First-principles data

Compound; System; Theory; Remark; Result
4H-silicon carbide; Pt_Si center, 4H polytype, charge -1, spin 3/2, on the hexagonal site of Si, about C3v symmetry, nucleus: Pt with 4 C at 2.07 to 2.09 Å, part of the defect and with the most spin; HSE06 hybrid DFT; -; "net spin on the atom (in its Voronoi cell) 1.064 electrons; net s spin on the atom (in its PAW sphere) -0.002 electrons; net p spin on the atom (in its PAW sphere) 0.079 electrons; net d spin on the atom (in its PAW sphere) 0.699 electrons"
m-zirconia; (V_O–Si_Zr) defect complex, charge +1, spin 1/2, on the O site with 3 Zr at a mean 2.09 Å, about C1 symmetry, nucleus: Zr with 6 O at 2.04 to 2.35 Å, 3.82 Å from the atom with the most spin; PBEsol on HSE06 geometries; this charge is never the stable one; net spin on the atom (in its Voronoi cell) 0.307 electrons